Calculated properties

zinc- and tantalum-codoped wurtzite AlN, with 8.33% and 4.17% of cation sites occupied, respectively, zero external stress, single Al42Zn4Ta2N48 SQS cell, concerted ferroelectric switching via layered hexagonal geometry by LDA (remark: the same calculation in r2SCAN+rVV10 missed its lab check; real films switch at far lower fields) => intrinsic E_c from the steepest slope of the path (forward) 23.9 MV/cm, E_c,int from the path's maximum slope, backward direction 24.2 MV/cm
CuAl2 (I4/mcm), Sn diffusion via vacancies, substitutional on the Al site, paired with V_Al by r2SCAN => magnetic moment of Sn at the transition state 0.0 μB, defect relaxation volume in the saddle-point configuration 3.1 Å^3, shortest Sn-Cu interatomic distance at the saddle point 2.64 Å, shortest Sn-Al interatomic distance at the saddle point 2.76 Å
F-containing a-Al2O3 with 7.2 HF/nm² adsorbed (rearranged structure), cell area 1.11 nm² by r2SCAN+rVV10 (remark: a rebuilt layer, which a real surface needn't reach; one patch of a glass that a learned potential made) => q_Al from Bader analysis before modification, averaged over surface Al that will bond to 1 added F 2.59 e, avg. Bader partial charge, surface Al carrying 1 added F, after modification 2.60 e, mean d(Al–O) of intact back bonds, pre-modification, surface Al receiving 1 added F 1.832 Å, mean Al–O back-bond length after modification, intact back bonds of surface Al bonded to 1 added F 1.831 Å
zinc-blende InP, indium–phosphorus divacancy, charge +1, spin 1/2, about Cs symmetry, nucleus: P with 3 In at 2.55 to 2.56 Å, with the most spin by PBEsol on HSE06 geometries => Voronoi atomic spin population ρ 0.550 electrons
adlayer of tmeda on Si-terminated NiSi2(111), 1.15 nm² cell, tmeda: tetramethylethylenediamine by optB88-vdW//rev-vdW-DF2 (remark: not checked against measurements; lies above a mixture of thinner and denser layers in rev-vdW-DF2) => average E_ads at 1.7 adsorbates/nm², negative for exothermic adsorption -1.40 eV
the gas-phase reaction AlH3(NEtMe2) → AlH3 + NEtMe2 by PBE0-D3(BJ) (remark: this method missed its lab check) => BDE at 298 K 134.5 kJ mol⁻¹, ΔS of reaction at T = 298 K and p = 1 bar 154 J/(mol K)
gas-phase electron-impact dissociative ionization LaCl + e⁻ → Cl⁺ + La + 2e⁻ by B2GP-PLYP-D3(BJ)//ωB97X-D3(BJ) (remark: not checked against measurements; includes a large, rough spin-orbit shift; a ground state's spin is unsure; spin-contaminated; an atom's spin-orbit lowering may be too small) => thermodynamic threshold (T = 0 K) 18.05 eV
orthorhombic Pbcn HfO2, film constrained in plane to the (001) net of the polar phase, biaxially strained by -1%, in its own energetically favored orientation by RPA@r2SCAN on r2SCAN+rVV10 geometries (remark: not checked against measurements) => total energy relative to the ferroelectric orthorhombic (Pca2_1) film 56.6 meV per formula unit
amorphous AlOF, ligand transfer F* + AlCl(CH3)2 → Cl* + AlF(CH3)2, which hands Cl to a top Al atom (originally bonded to 4 F and 2 O), cell area 1.39 nm² by transition-state theory on rev-vdW-DF2//r2SCAN+rVV10 (remark: r2SCAN+rVV10 missed its lab check on barriers; a higher saddle may lie on the way; a lower path may exist; one site of one small amorphous model; the barrier may be largely the molecule's release from another site; the products lie above the transition state; the starting site has a lower form) => base-10 logarithm of the forward rate per unoccupied site in s⁻¹, from the gas at 1 Torr, 250 °C -4.0, base-10 logarithm of the forward rate per unoccupied site in s⁻¹, from the gas at 1 Torr, 350 °C -3.5, log10 k_ads→TS (s⁻¹) at 150 °C, adsorbed state as reactant -7.2, log10 k_ads→TS (s⁻¹) at 250 °C, adsorbed state as reactant -3.5, log10 k_ads→TS (s⁻¹) at 350 °C, adsorbed state as reactant -1.0
(bis(trimethylsilyl)amido)diethylindium adsorbed on bare Cu(111), non-dissociative adsorption, θ = 0.67 nm⁻² by r2SCAN+rVV10 => net Bader charge of the adsorbate -0.21 e, work function shift upon adsorption -0.65 eV
gaseous Si(GeH3)F2, name: difluoro(germyl)silicon by ωB97M-V//ωB97X-D3(BJ) (remark: not checked against measurements) => AIE 7.30 eV
Ca-substituted perovskite SrTiO3 (4 Ca on Sr sites per 8 formula units), one quasi-random cell, (001) film clamped to the lattice of LaNiO3, space group Pm by r2SCAN+rVV10 (remark: not checked against measurements; the perovskite cell's tilts and polarity may come from its cation order; for one orientation of the dopants) => strain-induced energy change ΔE from the zero-stress state 29.9 meV per formula unit
diffusion of the Sc vacancy along the coincidence interface of Al3Sc(111) with O-terminated α-quartz SiO2(0001), matched at 3:4 surface cells, rotated by 30°, SiO2 strained by 1.7% and 1.7% by PBEsol (remark: the same calculation in r2SCAN missed its lab check; an idealized interface; a lower structure may exist) => barrier height for diffusive migration along [10-1] 2.42 eV, barrier height for diffusive migration along [-12-1] 2.42 eV, lowest-direction migration energy relative to bulk -1.10 eV, migration barrier in the easiest direction minus the bulk's, plus the segregation energy -2.27 eV
free-standing (100) slab of polar orthorhombic (Pca21) ZrO2 with 6 cation layers, polar c axis, 2 O replaced with F (2 F per O) on each face of a 26 Å² surface cell by r2SCAN+rVV10 (remark: not checked against measurements) => average cation–F bond length for surface F coordinated to 1 cation 1.90 Å, Bader charge averaged over surface F atoms with 1 cation–F bond -0.66 e, average bond length of 2-fold coordinated surface F 2.11 Å, average Bader charge of surface F_2c -0.74 e, average bond length of 3-fold coordinated surface O 2.13 Å, average Bader charge of surface O_3c -1.33 e
N-Ga3 dangling bond near the polar GaN/Si3N4 interfaces, 1.0 Å from the Si3N4/N-face GaN(000-1) interface (interface 2), on the GaN side by HSE06 (remark: one site in one model) => total spin moment in charge state 0 1 μB, nearest-neighbour distance of the N atom (N–Ga), q = 0 1.907 Å, Q(N) from IAO analysis, charge state 0 -0.60 e, largest Hirshfeld atomic magnetic moment, on N, in charge state 0 0.71 μB
an isolated pair of neutral Ti and Cr atoms, lowest electronic state found, head-on collision, by centre-of-mass energy by scalar-relativistic MP2 (remark: not checked against measurements) => r_min(E = 100 eV) 0.876 Å, r_min(E = 300 eV) 0.689 Å, r_min(E = 1000 eV) 0.500 Å, r_min(E = 3000 eV) 0.3344 Å
amorphous 1:2:1 indium-gallium-zinc oxide, O atom (bonded to 1 In and 2 Ga at 1.85 to 2.14 Å), melt-quench model no. 4, without defects by r2SCAN with semicore states (remark: such values missed their lab check; a learned potential made the glass) => nuclear quadrupole coupling constant C_Q of ¹⁷O 4.85 MHz
rutile-type TiO2 with 2 substitutional Y on the Ti sublattice and 1 vacancy on the O sublattice per 8-formula-unit cell, lowest arrangement found, (110) film clamped to the lattice of SnO2, space group Imm2, the ideal rutile cell's axes a ≤ b by PBEsol (remark: the same calculation in PBEsol on the r2SCAN+rVV10 structure missed its lab check; for one orientation of the dopants) => high-frequency dielectric constant along a 5.40, relative permittivity at optical frequencies for E ∥ b 5.40, optical-frequency dielectric constant for E ∥ c 5.96
(111)-oriented SrTiO3/LaScO3 perovskite superlattice, 2/2 cation-layer repeat, stress σ = 0, SG P1, axes a_pc ≤ b_pc ≤ c_pc by r2SCAN+rVV10 (remark: not checked against measurements; the cell is polar, so this may be a frozen ferroelectric's response; omits the quantum motion that keeps real SrTiO3 non-polar) => ionic polarization calculated from formal charges 5.8 μC/cm²
initially bare MgO(100) surface at HBr coverage of 8.5 nm⁻², cell area 1.41 nm² by HSE06//r2SCAN+rVV10 (remark: a rebuilt layer, which a real surface needn't reach) => valence-band maximum (VBM) of the upper half-slab on the absolute vacuum scale -8.34 eV, LUMO energy of the top half of the slab with respect to the vacuum level -2.59 eV
a-InZnO (In:Zn = 1:2), In atom (bonded to 6 O at 2.10 to 2.26 Å), melt-quench model no. 1, without defects by r2SCAN (remark: such values missed their lab check, which had only other elements; a learned potential made the glass) => ¹¹⁵In quadrupolar coupling constant C_Q -151 MHz, η_Q 0.69
the gas-phase dissociation BBr3(PMe3) → BBr2(PMe3) + Br by r2SCAN-D4//ωB97X-D3(BJ) (remark: not checked against measurements) => bond strength (BDE, 0 K) 3.75 eV
Mo(110)-(2×1)-O (θ = 1/2, 3-fold hollow sites), surface Mo atom (bonded to O and 10 Mo, and to O of the adsorbate; 1.1 Å below the adsorbate-free surface's top heavy atom) beside intact adsorbed acetylacetone (enol), adsorbed at an areal density of 0.89/nm² by RPBE ΔSCF on r2SCAN+rVV10 geometries (remark: its lab check passed, but had no case like this; at best metastable, as a reacted form is lower) => Fermi-referenced Mo 3d5/2 XPS binding energy calibrated to a single measured peak 228.20 eV, Mo 3d5/2 relative binding energy (substrate line set to zero) 0.30 eV
orthorhombic Sb2Se3 (Pnma), Na on Sb's site, on the 4c site with 6 Se neighbours at a mean 2.95 Å by r2SCAN+rVV10 with HSE06 band edges => (2−/0) defect level above the top of the valence band 0.38 eV, (2−/0) defect level below the bottom of the conduction band 1.03 eV